Computed values

A scandium atom occupying an aluminum lattice site (Sc$_{\mathrm{Al}}$) in InAl$_{3}$P$_{4}$ (#215) (ordered alloy) was studied in r²SCAN, where its Bader charge on Sc for defect charge state q = 0 equals 1.74 e.